Simulation summary

crystal	system	theory	remark	⁶⁹Ga isotropic hyperfine coupling [MHz]	dipolar hyperfine coupling T(⁶⁹Ga) (A∥ = A_iso + 2T) [MHz]
hexagonal GaN	Ca–Si complex (CaGa–SiGa), charge +1, spin 1/2, about C1 symmetry, nucleus: Ga with 4 N at 1.92 to 1.98 Å, 1.98 Å from the atom with the most spin	r²SCAN on HSE06 geometries	the isotropic part lacks core polarization; in a test radical the isotropic part was over 25% off the all-electron value	-83.0	-2.20
monoclinic Ga2O3	Ca–F complex (CaGa–FO), charge +1, spin 1/2, on the O site with 3 Ga at a mean 1.91 Å and the Ga site with 6 O at a mean 2.00 Å, about C1 symmetry, nucleus: Ga with 6 O at 1.93 to 2.07 Å, 2.07 Å from the atom with the most spin	HSE06	the isotropic part lacks core polarization	-43.3	-0.53
zincblende GaAs	As–vacancy complex (AsGa–VGa), charge -2, spin 1/2, about Cs symmetry, nucleus: Ga with 4 As at 2.44 to 2.49 Å, 10.07 Å from the atom with the most spin	PBEsol on HSE06 geometries	rough, as it's sensitive to the k-mesh; the isotropic part lacks core polarization	43.9	2.10